Calculated properties

1. α-cristobalite SiO2(101) with 4.9 single silanols per nm², band of the bend of OH bonded to Si and Zn (one mode per cell) at the reacting site before the step Zn-O-H* + Hf(NMe2)4 → Zn-O-Hf(NMe2)3* + HNMe2 (earlier: ZnMe2 binds at O-H and loses Me as CH4, then H2O replaces the grafted group's Me with OH, releasing CH4), 1.6 nm² cell: GGA-PBEsol (remark: not checked against measurements) infrared band strength per cell for out-of-plane polarisation 26 km/mol